r²SCAN predicts that intermetallic CaNi (Cmcm, No. 63) has an abs. cross section per particle volume (small sphere in water, 400–700 nm) of 18 μm²/μm³ and an abs. cross section per particle volume (small sphere in water, 700–1350 nm) of 7.0 μm²/μm³.
r²SCAN gives the titanium niobium tin boride TiNbSnB (P-6m2, No. 187) an ε′(633 nm) of 11 and an ε″(633 nm) of 19.
r²SCAN predicts that RhPd2 (I4/mmm) has a saturation magnetic polarisation Js of 0.59 T and a spin polarization at the Fermi level of -56 %.
r2SCAN+rVV10 predicts that HfGe2F8 (C2/m, No. 12) has a me* (11° from [10−1]) of 0.47 m_e, a me* (22° from [101]) of 2.1 m_e and a me* along b of 28 m_e.
r²SCAN gives intermetallic LaY2Ga6 (P6/mmm, No. 191) an abs. cross section per particle volume (small sphere in water, 400–700 nm) of 14 μm²/μm³ and an abs. cross section per particle volume (small sphere in water, 700–1350 nm) of 5.3 μm²/μm³.
r²SCAN predicts that the scandium zinc silicide Sc2ZnSi (P21/m, No. 11) has a mean Bader effective charge QB of Sc of 1.52 e, a mean Bader effective charge QB of Zn of -1.27 e and a mean Bader effective charge QB of Si of -1.76 e.
r2SCAN+rVV10 gives the rubidium potassium barium bromide RbKBa2Br6 (R3, No. 146) an absolute value of eQV_zz/h at the potassium nucleus of 0.820 MHz and a highest NQR transition frequency for K of 0.410 MHz.
r2SCAN+rVV10 predicts that intermetallic BaGaBi (P63mc, No. 186) has an imaginary part of the interband dielectric function at 3 eV of 18 and an imaginary part of the interband dielectric function at 5 eV of 6.5.
r2SCAN+rVV10 predicts that MgC2S2O6F6 (R-3) has a Vzz(S) of -0.91 ×10²¹ V/m², an asymmetry parameter of the electric field gradient at S of 0.00, an absolute value of eQV_zz/h at the sulfur nucleus of 1.53 MHz, a highest NQR transition frequency for S of 0.766 MHz, a Vzz(O) of 12.6 ×10²¹ V/m² and an asymmetry parameter of the electric field gradient at O of 0.22.
r2SCAN+rVV10 gives sulvanite NbCu3Te4 (P-43m, No. 215) a bulk/shear modulus ratio of 1.51, a longitudinal wave speed cL of 3.34 km/s, a speed of sound (transverse waves) of 1.98 km/s, a vm of 2.19 km/s, a TD of 221 K and a theoretical minimum κL of 0.47 W/m-K.
r²SCAN gives the rubidium lanthanum iridium oxide Rb2La2IrO7 (R-3c, No. 167) a size of the spin moment per iridium atom with spin-orbit interaction included of 1.10 Bohr magnetons.
r2SCAN+rVV10 gives the cobalt palladium telluride CoPd3Te8 (C2/m, No. 12) a bare conduction-electron plasma energy Ep of 3.71 eV, a minimum unscreened ħω_p over polarizations of 3.09 eV, a lowest volume plasmon energy Ep of 18.11 eV, a localized surface plasmon resonance quality factor −ε1/ε2 at 633 nm of 0.55, a solar absorptance αs (opaque) of 32 % and a VLT (10 nm film) of 21 %.
r2SCAN+rVV10 predicts that C13H10Cl2N2O (C2/c, No. 15) has a 2p orbital population per N atom (occupied states) of 3.8, a centroid of the occupied N 2p PDOS (E_VBM = 0) of -5.89 eV, a 3p orbital population per Cl atom (occupied states) of 5.1 and a centroid of the occupied Cl 3p PDOS (E_VBM = 0) of -3.26 eV.
r²SCAN gives the nickel antimonide Ni5Sb (Cmmm, No. 65) an imaginary part of the interband dielectric function at 3 eV of 8.9 and an imaginary part of the interband dielectric function at 5 eV of 8.2.
r²SCAN predicts that Pd2Ni2ZrHf2Sb4 (Pm, No. 6) has a Fermi-level DOS projected onto Hf 5d orbitals (per eV per Hf atom) of 0.41, a Fermi-level DOS projected onto Zr 4d orbitals (per eV per Zr atom) of 0.46, a Fermi-level DOS projected onto Ni 3d orbitals (per eV per Ni atom) of 0.27, a Fermi-level DOS projected onto Pd 4d orbitals (per eV per Pd atom) of 0.12, a Fermi-level DOS projected onto Sb 5s orbitals (per eV per Sb atom) of 0.012 and a Fermi-level DOS projected onto Sb 5p orbitals (per eV per Sb atom) of 0.11.
r²SCAN predicts that Ca7GeN6 (Pbcn, No. 60) has an elastic modulus c44 of 52.8 GPa, an elastic modulus c55 of 67.3 GPa and an elastic modulus c66 of 51.9 GPa.
r2SCAN+U predicts that the francium tungsten fluoride FrWF6 (C2/c, No. 15) has a distance to the convex hull of 0.0 meV atom⁻¹ and a mass density of 5.40 g cm⁻³.
r²SCAN gives intermetallic La2NiRu2 (Immm, No. 71) a 5d orbital population per La atom (occupied states) of 2.2, a centroid of the occupied La 5d PDOS (EF = 0) of -2.23 eV, a 4f orbital population per La atom (occupied states) of 0.2, a centroid of the occupied La 4f PDOS (EF = 0) of -1.69 eV, a 3d orbital population per Ni atom (occupied states) of 8.8 and a centroid of the occupied Ni 3d PDOS (EF = 0) of -1.73 eV.
r²SCAN predicts that La2YbH8 (Immm) has an imaginary part of the interband dielectric function at 3 eV of 4.2 and an imaginary part of the interband dielectric function at 5 eV of 6.2.
r²SCAN gives intermetallic ScWMo2 (Imm2, No. 44) an abs. cross section per particle volume (small sphere in water, 400–700 nm) of 11 μm²/μm³ and an abs. cross section per particle volume (small sphere in water, 700–1350 nm) of 3.6 μm²/μm³.
r²SCAN predicts that SiPN3 (Cc, No. 9) has a bulk/shear modulus ratio of 1.27, a longitudinal wave speed cL of 10.0 km/s, a speed of sound (transverse waves) of 6.22 km/s, a vm of 6.86 km/s, a TD of 912 K and a theoretical minimum κL of 2.5 W/m-K.
r2SCAN shifted to the HSE06 gap predicts that the calcium magnesium osmium hydride CaMg2OsH8 (P-3m1, No. 164) has a static refractive index n(0) of 2.07, an optical dielectric constant of 4.28, an optical constant n at 589 nm of 2.13, a Δn (long-wavelength limit) of 0.022, a birefringence at 589 nm of 0.025 and an Abbe no. of 26.
HSE06 predicts that (H3O)Cr(H5O2)F5·2H2O (Pc) has a magnitude of the largest Cr magnetic moment within atomic spheres of 2.41 Bohr magnetons.
HSE06 predicts that SrTeSe2 (Pm) has a computed minimum vertical gap between the valence and conduction bands of 1.13 eV, a computed SOC-corrected band gap of 0.79 eV and a computed Eg^dir (with SOC) of 1.00 eV.